Formula & Space group & System & Functional & Result \\
\hline
tetragonal HfWO5 & #107 & - & PET-OMat-S+D3(BJ) (machine-learned potential) & lowest ω_opt(Γ) (< 0 if imaginary) -176.4 1/cm \\
tetragonal La2PbSnO6 & #87 & - & MACE-MPA-0 (machine-learned potential) & lowest ω_opt(Γ) (< 0 if imaginary) -218.2 1/cm \\
hexagonal PdAgSn2Al2 & #187 & - & PET-OMat-S (machine-learned potential) & lowest ω_opt(Γ) (< 0 if imaginary) -100.2 1/cm \\
orthorhombic Sc3AlN4 & #65 & ε_biax = +0.8% in the (001) plane & PBEsol & lowest ω_opt(Γ) (< 0 if imaginary) 166.2 1/cm \\
tetragonal GeSn5N8 & #82 & - & PET-OMat-S (machine-learned potential) & lowest ω_opt(Γ) (< 0 if imaginary) 79.41 1/cm \\
orthorhombic InGaTe2 & #23 & - & PBE & lowest ω_opt(Γ) (< 0 if imaginary) -53.27 1/cm \\
C & - & isolated sheet & r²SCAN & lowest ω_opt(Γ) (< 0 if imaginary) 888.8 1/cm \\
tetragonal K2IBr & #123 & - & LAK & lowest ω_opt(Γ) (< 0 if imaginary) 27.69 1/cm \\
hexagonal CdS & #186 & same cell size and shape as CdSe & r²SCAN & lowest ω_opt(Γ) (< 0 if imaginary) 50.41 1/cm \\
Ga5AlN6 & Cm & - & GFN1-xTB (tight binding) & lowest ω_opt(Γ) (< 0 if imaginary) 96.75 1/cm \\
AcI3 & P63/m & - & r2SCAN+D4 & lowest ω_opt(Γ) (< 0 if imaginary) 52.17 1/cm; average electronic part of the relative permittivity 4.567; zero-frequency electronic refractive index (directional average) 2.137; birefringence n∥ − n⊥ relative to the optic axis 0.079 \\
α-quartz SiO2 & P3221 & +1% biaxial strain in the (0001) plane & non-SCC DFTB (tight binding) & lowest ω_opt(Γ) (< 0 if imaginary) 104.0 1/cm \\